Q: What does B2GP-PLYP-D3(BJ)//ωB97X-D3(BJ) give for the reaction AlBrI(g) + e⁻ → AlI(g) + Br⁻(g) (remark: not checked against measurements)?
A: The 0 K thermochemical limit for the reaction is -0.81 eV.

Q: What does B2GP-PLYP-D3(BJ)//ωB97X-D3(BJ) give for the gas-phase dissociative ionization e⁻ + SiH3 → SiH2 + H⁺ + 2 e⁻ (remark: not checked against measurements)?
A: The 0 K thermochemical limit for the reaction is 16.53 eV.

Q: What does B2GP-PLYP-D3(BJ)//ωB97X-D3(BJ) give for the gas-phase ion-pair formation e⁻ + HfOCl2 → HfCl2⁺ + O⁻ + e⁻ (remark: not checked against measurements)?
A: The 0 K thermochemical limit for the reaction is 13.44 eV.

Q: What does PBE0-D3(BJ)//ωB97X-D3(BJ) give for the gas-phase dissociative ionization e⁻ + SiCl4(PMe3) → SiCl3(PMe3)⁺ + Cl + 2 e⁻ (remark: not checked against measurements)?
A: The 0 K thermochemical limit for the reaction is 8.95 eV.

Q: What does ωB97M-V//ωB97X-D3(BJ) give for the gas-phase dissociative ionization e⁻ + ZnO → Zn⁺ + O + 2 e⁻ (remark: not checked against measurements; spin-contaminated; the neutral has a lower form)?
A: The 0 K thermochemical limit for the reaction is 10.54 eV.

Q: What does r2SCAN-D4//ωB97X-D3(BJ) give for the gas-phase dissociative ionization e⁻ + ZnMe(OEt) → Zn(OEt)⁺ + CH3 + 2 e⁻ (remark: not checked against measurements)?
A: The 0 K thermochemical limit for the reaction is 11.23 eV.

Task: estimate the B2GP-PLYP-D3(BJ)//ωB97X-D3(BJ) result for the gas-phase dissociative electron attachment e⁻ + MoCl2(CO) → MoCl(CO) + Cl⁻ (remark: not checked against measurements; a ground state's spin is unsure).
Answer: 0 K thermochemical limit for the reaction 0.05 eV

Task: estimate the CCSD(T)//ωB97X-D3(BJ) result for the gas-phase dissociative electron attachment e⁻ + BMe(OMe)2 → BMe(OMe)⁻ + OCH3 (remark: not checked against measurements).
Answer: 0 K thermochemical limit for the reaction 5.55 eV

Q: What does PBE0-D3(BJ)//ωB97X-D3(BJ) give for the gas-phase dissociative electron attachment e⁻ + BHMe2 → BMe2 + H⁻ (remark: not checked against measurements)?
A: The 0 K thermochemical limit for the reaction is 3.64 eV.

Task: estimate the CCSD(T)//ωB97X-D3(BJ) result for the gas-phase ion-pair formation e⁻ + BH2Br → BHBr⁺ + H⁻ + e⁻ (remark: not checked against measurements).
Answer: 0 K thermochemical limit for the reaction 11.14 eV

Q: What does CCSD(T)//ωB97X-D3(BJ) give for F⁻ formation from gaseous MoHF₄ by electron-induced ion-pair dissociation, leaving MoHF₃⁺ (remark: not checked against measurements)?
A: The 0 K thermochemical limit for the reaction is 10.03 eV.

Q: What does B2GP-PLYP-D3(BJ)//ωB97X-D3(BJ) give for the gas-phase dissociative electron attachment e⁻ + SiMe2(iBu) → SiMe2⁻ + iBu (remark: not checked against measurements)?
A: The 0 K thermochemical limit for the reaction is 2.18 eV.

Q: What does B2GP-PLYP-D3(BJ)//ωB97X-D3(BJ) give for the gas-phase dissociative electron attachment e⁻ + AlMe2(NCO) → AlMe(NCO) + CH3⁻ (remark: not checked against measurements)?
A: The 0 K thermochemical limit for the reaction is 3.55 eV.

Task: estimate the ωB97M-V//ωB97X-D3(BJ) result for the gas-phase dissociative electron attachment e⁻ + Mo(CO)2(CNMe) → Mo(CO)2⁻ + CNMe (CNMe: methyl isocyanide) (remark: not checked against measurements).
Answer: 0 K thermochemical limit for the reaction 1.21 eV

Task: estimate the ωB97M-V//ωB97X-D3(BJ) result for the gas-phase electron-impact dissociative ionization e + GaH(OH)₂ → GaH(OH)⁺ + OH + 2e (remark: not checked against measurements).
Answer: 0 K thermochemical limit for the reaction 11.67 eV

Q: What does ωB97M-V//ωB97X-D3(BJ) give for the gas-phase dissociative ionization e⁻ + Ge(CH2tBu)Cl3 → GeCl3⁺ + CH2tBu + 2 e⁻ (remark: not checked against measurements)?
A: The 0 K thermochemical limit for the reaction is 11.77 eV.

Q: What does B2GP-PLYP-D3(BJ)//ωB97X-D3(BJ) give for the gas-phase dissociative electron attachment e⁻ + InMeF(dmp) → InMeF⁻ + dmp (dmp: 3-dimethylaminopropyl) (remark: not checked against measurements)?
A: The 0 K thermochemical limit for the reaction is 1.48 eV.

Task: estimate the B2GP-PLYP-D3(BJ)//ωB97X-D3(BJ) result for the gas-phase dissociative electron attachment e⁻ + MoCl2(NCMe)2 → MoCl(NCMe)2 + Cl⁻ (NCMe: acetonitrile) (remark: not checked against measurements).
Answer: 0 K thermochemical limit for the reaction 1.13 eV

Q: What does B2GP-PLYP-D3(BJ)//ωB97X-D3(BJ) give for the gas-phase ion-pair formation e⁻ + ZnMe(SiMe3) → Zn(SiMe3)⁺ + CH3⁻ + e⁻ (remark: not checked against measurements)?
A: The 0 K thermochemical limit for the reaction is 8.80 eV.

Q: What does r2SCAN-D4//ωB97X-D3(BJ) give for the gas-phase dissociative ionization e⁻ + AlMeI2 → AlMeI + I⁺ + 2 e⁻ (remark: not checked against measurements)?
A: The 0 K thermochemical limit for the reaction is 13.85 eV.

Task: estimate the r2SCAN-D4//ωB97X-D3(BJ) result for ion-pair dissociation of gaseous BaBr into Ba⁺ and Br⁻ by electron impact (remark: not checked against measurements).
Answer: 0 K thermochemical limit for the reaction 6.05 eV

Q: What does ωB97M-V//ωB97X-D3(BJ) give for the gas-phase dissociative ionization e⁻ + AlMe2(tBu) → AlMe(tBu)⁺ + CH3 + 2 e⁻ (remark: not checked against measurements)?
A: The 0 K thermochemical limit for the reaction is 9.48 eV.

Task: estimate the PBE0-D3(BJ)//ωB97X-D3(BJ) result for the gas-phase dissociative electron attachment e⁻ + MgH(NHMe) → MgH + NHMe⁻ (remark: not checked against measurements).
Answer: 0 K thermochemical limit for the reaction 2.70 eV

Q: What does r2SCAN-D4//ωB97X-D3(BJ) give for the gas-phase dissociative electron attachment e⁻ + SiH2(NCMe) → SiH(NCMe) + H⁻ (NCMe: acetonitrile) (remark: not checked against measurements)?
A: The 0 K thermochemical limit for the reaction is 2.23 eV.